Compound; Space group; Case; Method; Remark; Result
Mo(CO)6 on fluorinated monoclinic HfO2(001) with F_br at 7.6 nm⁻²; -; adsorbed as the whole molecule, 0.95 per square nanometre; RPA+rSE@PBEsol//r2SCAN+rVV10; "not checked against measurements; one of several forms of this termination; the surface is metastable, as it has a lower form"; energy of adsorption, negative when adsorption is favorable -1.00 eV
V3B2; P4/mbm; -; r2SCAN + Boltzmann transport; this method missed its lab check; "a-axis phonon-limited resistivity at 673 K 34.5 uOhm cm; phonon-limited electrical resistivity along c at 673 K 20.0 uOhm cm; directionally averaged electron-phonon resistivity at 673 K 27.8 uOhm cm"
bare (0001) face of ruthenium; -; "reaction Hf(NO3)4 → HfN4O12* (with its ring open) at a full inhibitor layer of butanethiol (bound by BuSH → C4H9S* + ½ H2; 5.7 per nm²), 1.57 nm² slab cell, gas phase at 10 Pa"; transition-state theory on rev-vdW-DF2//r2SCAN+rVV10; "not checked against measurements; a product has no bond to the surface, and might desorb; an unconfirmed saddle; the inhibitors move aside, over an unknown barrier; with estimated vibrations"; log10 of the backward rate constant (s⁻¹) at 250 °C -15.5
pristine α-Al2O3(0001); -; "surface Al atom (bonded to 3 O; level with the surface's top heavy atom; one of 7 alike)"; PBEsol ΔSCF on r2SCAN+rVV10 geometries; -; ΔE_B(Al 2p3/2) relative to the substrate line 0.44 eV